First-principles data

orthorhombic Ni2CuSn intermetallic (Ama2), (100) surface, 8.6 Å film
functional: DFT (PBE)
surface formation energy: 1.1 J/m2

cubic cesium copper fluoride Cs2CuF6 (Fm-3m), rubidium on the cesium site (RbCs), 12.5% Rb
functional: DFT (PBEsol)
remark: doubtful: the average over energy may be far from the value at the Fermi level itself, and can even change the other way
near-Fermi-level density of states (DOS, window half-width ≈ 0.4 eV): 0.341 states/eV per atom
spin polarization P close to the Fermi level: 81.08 %